When an O atom (bonded to 2 Si at 1.61 to 1.62 Å with an angle of 142°; 4.8 Å from the defect's centre; 1.1 Å into the amorphous SiO2 from the Si0.75Ge0.25/SiO2 interface at the channel's upper face) at a Si vacancy with added 3 H (charge +1; 2.9 Å into the Si0.75Ge0.25 from the Si0.75Ge0.25/SiO2 interface at the channel's upper face) in a stack of HfO2/SiO2/strained-Si0.75Ge0.25(001) stack (Si in-plane lattice parameter) is calculated with HSE06 ΔSCF (remark: atoms' shifts narrowly missed their lab check; one small model of the interface; the alloy is an ordered stand-in), the O 1s CLS vs. the same atom with the defect absent is 0.11 eV. When F on O's site next to Ga on Mg's site in MgO in Fm-3m (charge 0, atom: O with 1 Ga at 2.10 Å and 5 Mg at 2.11 to 2.14 Å, 2.1 Å from the defect) is calculated with r²SCAN ΔSCF (remark: such values missed their lab check), the ΔBE(O 1s) vs. defect-free bulk is -0.02 eV, the initial-state contribution to the O 1s core-level shift relative to the perfect crystal is 0.43 eV and the final-state term of the O 1s CLS (referenced to the defect-free bulk) is -0.45 eV. When an O atom (in C8H21HfO4; bonded to H, C and Hf; donating an H bond to O) of reacted Hf(OEt)4 (turned into C8H21HfO4 (with H from the slab, on O)) on α-cristobalite SiO2(101) surface with 4.9 single silanol groups per nm² (coverage 0.61 per nm²) is calculated with HSE06 ΔSCF on r²SCAN+rVV10 geometries (remark: not checked against measurements; other products may be lower), the core-level O 1s binding-energy shift (relative to O bonded to C and Hf in gaseous Hf(OEt)4, a mean over 4 such atoms) is 2.24 eV. We ran HSE06 ΔSCF on r²SCAN geometries on an O atom (neighbours Ga at 1.92 Å (which has 4 O), In at 2.15 Å (5 O), In at 2.25 Å (6 O), In at 2.34 Å (6 O); 3.96 Å from the defect) at an O vacancy (charge +2; the missing O was bonded to 1 In and 2 Ga; nearest metals Ga at 2.1 Å, In at 2.3 Å, Ga at 2.4 Å, Ga at 3.0 Å and In at 3.5 Å) in a-In-Ga-O (cation ratio In:Ga = 1:1) (remark: not checked against measurements; a learned potential made the glass; without the cell's charged background, about 0.2 eV higher per unit of positive charge) and found that its XPS chemical shift ΔE_b of the O 1s level relative to its mean in the defect-free film is 0.20 eV. When an O atom (bonded to Mo, and to Si of the surface) of intact adsorbed MoOCl4 on silicon (100) surface in the 2×1 reconstruction with one hydrogen atom bonded to each dimer atom (coverage 0.85 per nm²) is calculated with r²SCAN ΔSCF on r²SCAN+rVV10 geometries (remark: not checked against measurements; partly dissociated, with a bond stretched by over 18%; at best metastable, as a reacted form is lower; a bond of the surface opens), the O 1s binding energy shift relative to O bonded to Mo in gas-phase MoOCl4 is -3.45 eV, the initial-state contribution to the O 1s core-level shift relative to O bonded to Mo in gas-phase MoOCl4 is -2.32 eV and the final-state component ΔE_final of the O 1s shift from O bonded to Mo in MoOCl4 gas is -1.13 eV. We ran HSE06 ΔSCF on an O atom (bonded to 2 Si at 1.61 to 1.68 Å with an angle of 125°; 2.5 Å from the defect's centre; 0.9 Å into the amorphous SiO2 from the interface at the Si face (0001) of 4H-SiC) at an O vacancy with added H (charge +1; 0.8 Å into the amorphous SiO2 from the interface at the Si face (0001) of 4H-SiC) in a stack of nitrided SiO2 on the polar faces of 4H-SiC (remark: atoms' shifts narrowly missed their lab check; one small model of the interface; a lower structure may be missing) and found that its O 1s CLS vs. the same atom with the defect absent is 1.06 eV. When an O atom (neighbours Zn at 1.86 Å (which has 3 O), Zn at 1.95 Å (4 O), Zn at 2.14 Å (4 O), In at 2.17 Å (5 O); 2.46 Å from the defect) at an O vacancy (charge +2; the missing O was bonded to 1 In and 3 Zn; nearest metals Zn at 2.0 Å, Zn at 2.2 Å, Zn at 2.5 Å, In at 2.6 Å and In at 3.3 Å) in a-In-Zn-O (cation ratio In:Zn = 1:5) is calculated with HSE06 ΔSCF on r²SCAN geometries (remark: not checked against measurements; a learned potential made the glass; without the cell's charged background, about 0.2 eV higher per unit of positive charge), the XPS chemical shift ΔE_b of the O 1s level relative to its mean in the defect-free film is 0.52 eV. We ran r²SCAN ΔSCF on HSE06 geometries on an O atom (bonded to 1 Hf at 2.07 Å and 3 In at 2.15 to 2.41 Å; bonded to the added Hf; 2.4 Å into the bixbyite In2O3 from the interface) at Hf on In's site with added H (charge +2; 3.6 Å into the bixbyite In2O3 from the interface) in a stack of amorphous-Al2O3/bixbyite-In2O3(001) stack (remark: atoms' shifts narrowly missed their lab check; one small model of the interface) and found that its core-level O 1s binding-energy shift (relative to the mean line inside the bixbyite In2O3 without the defect) is 0.94 eV. We ran LAK ΔSCF on r²SCAN geometries on an O atom (neighbours Ga at 1.86 Å (which has 4 O), Ga at 2.02 Å (5 O), In at 2.12 Å (6 O), In at 2.18 Å (6 O)) in In-Ga-Zn oxide (amorphous, 3:2:1 metal atomic ratio) (defect-free, quenched sample 5) (remark: not checked against measurements; a learned potential made the glass) and found that its XPS chemical shift ΔE_b of the O 1s level relative to its mean in the defect-free film is 0.38 eV. When an O atom (in C2H3O2; bonded to C, and to Zn of the surface; one of 2 alike) of the adsorbed product of the step OH* + AcOH → OAc* + H2O on hydroxylated wurtzite ZnO(0001), with 5.6 bridging OH per nm² (coverage 0.92 per nm²) is calculated with PBEsol ΔSCF on r²SCAN+rVV10 geometries (remark: not checked against measurements; the slab has an unscreened polarization field; the product may have lower forms), the O 1s binding energy shift relative to O bonded to C in gas-phase AcOH is -3.13 eV. We ran LAK ΔSCF on r²SCAN geometries on an O atom (neighbours Zn at 1.92 Å (which has 4 O), Zn at 1.94 Å (4 O), Zn at 1.99 Å (4 O), Zn at 2.03 Å (4 O)) in a-Ga-Zn-O (cation ratio Ga:Zn = 1:5) (defect-free, quenched sample 6) (remark: not checked against measurements; a learned potential made the glass) and found that its XPS chemical shift ΔE_b of the O 1s level relative to its mean in the defect-free film is 0.39 eV. When an O atom (bonded to 3 Hf at 2.00 to 2.77 Å and 1 Zn at 2.07 Å; 2.3 Å from the defect's centre; 3.6 Å into the amorphous HfO2 from the interface) at an O vacancy (charge 0; 3.1 Å into the amorphous HfO2 from the interface) in a stack of amorphous InGaZn4O7 with an amorphous HfO2 overlayer is calculated with HSE06 ΔSCF (remark: atoms' shifts narrowly missed their lab check; one small model of the interface; includes a wider rearrangement of the stack), the O 1s CLS vs. the same atom with the defect absent is -0.46 eV. We ran PBEsol ΔSCF on HSE06 geometries on an O atom (bonded to 1 H at 0.98 Å, 1 Ga at 1.97 Å, 1 Zn at 2.02 Å and 1 In at 2.42 Å; bonded to the added H; 1.6 Å into the amorphous In3GaZn2O8 from the interface) at an In vacancy with added H (charge +1; spin moment 1 μB; 1.6 Å into the amorphous In3GaZn2O8 from the interface) in a stack of amorphous Al2O3 on amorphous In3GaZn2O8 (remark: atoms' shifts narrowly missed their lab check; one small model of the interface; the mean of any spin-split line; the passivant doesn't stay bonded at the defect) and found that its ΔBE(O 1s) vs. the interior mean of defect-free amorphous In3GaZn2O8 is 1.66 eV. When an O atom (neighbours Ga at 1.98 Å (which has 4 O), In at 2.15 Å (5 O), In at 2.22 Å (5 O), In at 2.27 Å (5 O); 2.7 Å from the defect) at an O vacancy (charge 0; the missing O was bonded to 4 In; nearest metals In at 1.5 Å, In at 2.2 Å, In at 2.2 Å, In at 2.5 Å and In at 3.7 Å) in amorphous In-Ga oxide (In:Ga = 3:1) is calculated with HSE06 ΔSCF on r²SCAN geometries (remark: not checked against measurements; a learned potential made the glass), the XPS chemical shift ΔE_b of the O 1s level relative to its mean in the defect-free film is 0.48 eV. We ran r²SCAN ΔSCF on an O atom (neighbours Ga at 1.93 Å (which has 5 O), Ga at 1.95 Å (5 O), In at 2.08 Å (5 O), Ga at 2.29 Å (5 O); 2.43 Å from the defect) at interstitial H (charge -1; as H on metal; nearest metals Ga at 1.5 Å, In at 2.2 Å, Ga at 2.7 Å, Ga at 3.1 Å and Ga at 3.2 Å) in amorphous In-Ga oxide (In:Ga = 1:5) (remark: not checked against measurements; a learned potential made the glass; usually not the lowest form at this charge; without the cell's charged background, about 0.2 eV higher per unit of positive charge) and found that its XPS chemical shift ΔE_b of the O 1s level relative to its mean in the defect-free film is -0.58 eV. When an O atom (neighbours Ga at 1.90 Å (which has 5 O), Ga at 2.01 Å (5 O), In at 2.10 Å (6 O), In at 2.33 Å (6 O)) in amorphous In-Ga oxide (In:Ga = 2:1) (defect-free, quenched sample 8) is calculated with r²SCAN ΔSCF (remark: not checked against measurements; a learned potential made the glass), the XPS chemical shift ΔE_b of the O 1s level relative to its mean in the defect-free film is 0.40 eV.